Computed values

| compound | functional | remark | result |
|---|---|---|---|
| Fm-3m gold (110) deposited on Pmn21 Cu2MgSiS4 (010) | r²SCAN+rVV10 | this method failed a lab check: work of separation | W_sep 0.896 J/m² |
| I41/amd MoB(001) on P63/mmc Cr2AlC(0001) | r²SCAN+rVV10 | - | W_sep 5.73 J/m²; shortest film–substrate distance 2.02 Å; interfacial contact potential -0.0576 eV |
| Fm-3m barium oxide (100) deposited on I4/mmm neodymium oxytelluride (101), coincidence cell 2 | r²SCAN+rVV10 | - | W_sep 1.13 J/m²; shortest film–substrate distance 2.31 Å; interface dipole potential -0.494 eV |
| P-1 Fe3Al2Si3(001) on R-3m KDyS2(0001) | r²SCAN+rVV10 | - | W_sep 0.516 J/m²; shortest film–substrate distance 2.41 Å; interface dipole potential 3.51 eV |
| Fm-3m Rh(111) on Fm-3m Th(111) | r²SCAN+rVV10 | - | W_sep 4.98 J/m²; shortest film–substrate distance 2.47 Å; interfacial contact potential 1.61 eV |
| I4/mcm diiron boride (001) deposited on Pm-3m AuZn (100) | r²SCAN+rVV10 | - | W_sep 3.20 J/m²; shortest film–substrate distance 2.22 Å; interfacial contact potential 0.337 eV |
| Pm-3m BaMoO3 (100) deposited on R-3m copper aluminum oxide (01-12) | r²SCAN+rVV10 | this method failed a lab check: work of separation | W_sep 1.77 J/m² |
| P63/mmc Ru2B3 (10-10) deposited on P63/mmc magnesium (10-11) | r²SCAN+rVV10 | - | W_sep 2.99 J/m²; shortest film–substrate distance 2.33 Å; interfacial contact potential 1.24 eV |
| Cmcm titanium disilicide (001) deposited on P6322 CaTa4O11 (11-22) | r²SCAN+rVV10 | this method failed a lab check: work of separation | W_sep 1.29 J/m² |
| I4/mmm xenon difluoride (101) deposited on P42/nmc zirconia (001) | r²SCAN+rVV10 | - | W_sep 0.527 J/m²; shortest film–substrate distance 2.48 Å; interface dipole potential -0.819 eV |
| Pm-3m ErMg (110) deposited on Fd-3m magnesium scandium sulfide (110) | r²SCAN+rVV10 | this method failed a lab check: work of separation | W_sep 1.47 J/m² |
| R-3 CaSnO3(0001) on R-3c LaAlO3(10-11), fit 2 | r²SCAN+rVV10 | - | W_sep 1.46 J/m²; shortest film–substrate distance 2.24 Å; interface dipole potential -2.45 eV |
| P-6m2 molybdenum monocarbide (11-20) deposited on Fm-3m copper (100), coincidence cell 4 | r²SCAN+rVV10 | - | W_sep 3.43 J/m²; shortest film–substrate distance 2.02 Å; interfacial contact potential -0.287 eV |
| Pm-3m potassium manganese fluoride (100) deposited on C2/m gallium oxide (100) | r²SCAN+rVV10 | - | W_sep 1.26 J/m²; shortest film–substrate distance 2.02 Å; interface dipole potential -0.795 eV |
| P4/mbm yttrium tetraboride (100) deposited on P-3m1 CaO2H2 (0001) | r²SCAN+rVV10 | this method failed a lab check: work of separation | W_sep 1.37 J/m² |
| Fm-3m platinum (100) deposited on I-42d silver indium sulfide (110) | r²SCAN+rVV10 | this method failed a lab check: work of separation | W_sep 2.35 J/m² |